wurtzite boron nitride(11-20) slab, slab thickness = 10.2 Å | SCAN | electron affinity 2.44 eV; vs lab value: BN (cubic, F-43m): electron affinity -0.3 eV
LiMg4B3N6 (Im-3m) | GGA-PBEsol | formation energy -0.80 eV per atom
Cd2V2O7 (C2/m) | LDA | mean distance from Cd to its 6 nearest neighbours 2.252 Å
AlGa5As6 (Cm) | LDA (remark: doubtful: the gap is so narrow that the bands may be crossed or inverted) | calculated smallest direct gap 0.132 eV
CsRbAgSbI6 (P4mm) | GGA-PBEsol | volume 41.8 Å³ per atom
InAlO3 (C2/m) | GGA-PBE | formation energy -2.17 eV per atom
SnPtSSe3 (C2/m) | HSE06@PBE | calculated band gap 0.76 eV
Nb3Co8Al (C2/m) | MACE-MPA-0 (machine-learned potential) | elastic Debye temperature 443.6 K